Computed values

When rutile TiO2 (P42/mnm) is calculated with vdW-DF-C09, the total-energy difference E − E_Pbcn is 13.18 meV atom⁻¹.
When cubic ZrO2 is calculated with WC (remark: doubtful: it includes the strain energy of another functional's geometry), the total-energy difference E − E_Pbcn is -8.10 meV atom⁻¹.
We ran DFT (r2SCAN) on tetragonal C1 Se2 (P4_2/mnm) (initial structure: P41212) (remark: doubtful: it includes the strain energy of another functional's geometry) and found that its total-energy difference E − E_Pbcn is -0.050 meV atom⁻¹.
When orthorhombic C1 O2 (Cmce) is calculated with DFT (r2SCAN) (remark: doubtful: it includes the strain energy of another functional's geometry), the total-energy difference E − E_Pbcn is -4.06 meV atom⁻¹.
We ran RPA@r2SCAN on anatase-type SnO2 (I4_1/amd) and found that its total-energy difference E − E_Pbcn is 84.57 meV atom⁻¹.